formula  symmetry  functional  position of the strongest Raman peak [cm-1]  percent of the area under the Raman spectrum due to the strongest band  absolute Raman scattering efficiency of the strongest line [×10⁻⁹ per cm per sr]  Raman scattering efficiency dS/dΩ summed over all modes [×10⁻⁹ per cm per sr]  orientationally averaged clamped-ion permittivity
Ga3SiCN3  Pm  r²SCAN  533  13  22  170  5.62
CaAg2SnS4  I-42m  r2SCAN+rVV10 and r2SCAN  340  49  3800  7700  5.69
ScAlCO  P6_3mc  r²SCAN  222  32  400  1200  7.02
Sr2MgBiP  Cmc2_1  r2SCAN+rVV10 and r2SCAN  68  30  1100  3700  8.52
KZn4Sb3O12  R3  r²SCAN  716  40  230  580  3.74
La2Ti2O7  Cmc2_1  r²SCAN  225  11  360  3400  5.16
Ag2MgGeS4  Pmn2_1  r²SCAN  360  31  1600  5000  5.60
Ca3Ti2O7  Imm2  r²SCAN  680  12  230  1900  4.81
GaAlO3  Pna2_1  r²SCAN  433  9  4.7  53  3.43
Li2BeSiO4  Pc  r²SCAN  865  44  24  54  2.67
CdMoTeO6  P-421m  r2SCAN+rVV10 and r2SCAN  967  23  600  2600  4.52
Dy3TaO7  C2221  r²SCAN  795  22  120  550  4.23
Bi4V2O11  Cm  r²SCAN  54  15  560  3700  5.53
Li6TeO6  R-3  r²SCAN  702  46  180  390  2.90
In4Sn3O12  P1  r²SCAN  294  12  28  230  4.42
Zn3GaAlSe6  R3  r²SCAN  125  36  680  1900  6.12